Computed values

According to PBE, the (103) surface plane of tetragonal Sn₂Ag₂Ba in I4/mmm has a surface energy per unit area of 0.50 J/m².

At the r2SCAN level, the (170) surface plane of orthorhombic tungsten aluminium boride in Cmcm shows a surface energy per unit area of 2.17 J/m².

At the r2SCAN level, the (0001) surface plane of hexagonal Au₈Mg in P6̄2m shows a surface energy per unit area of 0.86 J/m².

At the r²SCAN+rVV10 level, the (110) surface of LaSF in P4/nmm shows a surface energy per unit area of 0.97 J/m².